Calculated properties

Cl-terminated Si(100)-(2×1) (one Cl per dimer atom), surface Cl atom (bonded to Si; 0.2 Å below the adsorbate-free surface's top heavy atom) beside reacted Zr(NMe2)4 (split into C6H18ClN3Zr (with Cl from the slab, with no bond to the surface) and C2H6N (on Si)), coverage 0.85 per nm²; r²SCAN+rVV10 (remark: other products may be lower); bond length Cl-Si: 2.07 Å